Calculated properties

We ran r²SCAN+rVV10 on tetragonal (P42/nmc) ZrO2 with Ga on 6.25% of the cation sites and compensating vacancies on 1.56% of the O sites (clamped to the polar phase's (111) plane at -1% biaxial strain, in its own lowest orientation, one quasi-random Zr30Ga2O63 cell) (remark: not checked against measurements) and found that its shortest edge of the pseudocubic cell is 5.061 Å, its middle edge of the pseudocubic cell is 5.069 Å and its longest edge of the pseudocubic cell is 5.204 Å.